| Compound | Case | Theory | Remark | Result |
|---|---|---|---|---|
| H-terminated Ge(100)-(2×1) (one H per dimer atom) | etch step F2(g) → F (on a further Ge) + F (on the site's own Ge), with none of the surface's bonds parted, though Ge-Ge is stretched to 3.0 Å (the first reaction of F2 near the Ge-Ge back bond of (*Ge)2(*GeH)GeH), 1.28 nm² slab model | r²SCAN+rVV10 | its k-points omit Γ, so the gap may be too wide | E_HOMO (slab, before reaction, vs. vacuum) -4.93 eV; vacuum-aligned LUMO level of the starting slab -3.54 eV |
| β-Si3N4(0001) terminated with 6.0 NH2 and 6.0 NH groups per nm² | reaction N-H* + SiH3(NsBu2) → N-SiH3* + HNsBu2 (first ligand exchange; NsBu2 = di-sec-butylamido), lateral cell size 1.50 nm² | r²SCAN+rVV10 | - | pre-reaction HOMO level of the slab relative to E_vac -4.24 eV; E_LUMO − E_vac of the slab before reaction -0.54 eV; outward dipole change Δμ per cell (TS − initial surface) -0.01 e Å |